formula, symmetry, system, functional, remark, result
Li₆AgU₂N₆, P3̄1c, -, r2SCAN meta-GGA, -, electric field gradient Vzz at N 1.80 ×10²¹ V/m²; N-site field-gradient asymmetry parameter 0.80; magnitude of CQ(N) 0.887 MHz; N NQR frequency ν_NQR (highest line) 0.843 MHz
VPdPtAu, P4mm, -, r2SCAN+SOC, -, magnetocrystalline anisotropy coefficient 0.66 MJ/m³; E_MCA 0.25 meV per magnetic atom
SrSnSi₃O₉, P6̄c2, "silicon-on-tin antisite defect (Si_Sn), growth conditions giving the lowest defect formation energy", r2SCAN with HSE06 band edges, -, "E_f(q = +1, EF = E_VBM) -0.04 eV"
V₁₅Au, Pmmm, recoil-free γ-ray resonance absorption by gold-197, r2SCAN meta-GGA, -, Au Mössbauer ΔEQ 0.23 mm/s; electric field gradient Vzz at Au 2.06 ×10²¹ V/m²; Au-site field-gradient asymmetry parameter 0.63
PtO, P42/mmc, holes, HSE06+SOC, -, thermoelectric power (TEP) at 600 K with doping of 1e+18 per cubic centimetre 525 μV K⁻¹; thermoelectric power (TEP) at 600 K with doping of 1e+19 per cubic centimetre 332 μV K⁻¹; thermoelectric power (TEP) at 600 K with doping of 1e+20 per cubic centimetre 177 μV K⁻¹; thermoelectric power (TEP) at 600 K with doping of 1e+21 per cubic centimetre 111 μV K⁻¹
GaGeAsSe, P3m1, -, r2SCAN+rVV10, -, vibrational free energy F_vib at T = 200 K 7 meV/atom
GaAl₂N₃, Cc, -, r2SCAN meta-GGA, signs depend on the cell's orientation, d33 (SHG) -1.90 pm/V; d12 (SHG) -1.37 pm/V; d11 (SHG) 1.36 pm/V; d32 (SHG) 0.98 pm/V; d31 (SHG) 0.96 pm/V; d13 (SHG) 0.03 pm/V
Ba₄Pd₂Zn₃, C2/m, -, r2SCAN meta-GGA, -, "free-carrier plasma frequency 2.13 eV; root mean square (RMS) electron velocity on the Fermi surface 2.98 ×10⁵ m/s; interconnect figure of merit ρλ 34.8 ×10⁻¹⁶ Ω m²; ħω_p,min 1.61 eV; maximum plasma frequency 2.54 eV; figure of merit ρλ along the optimal transport axis 25.7 ×10⁻¹⁶ Ω m²"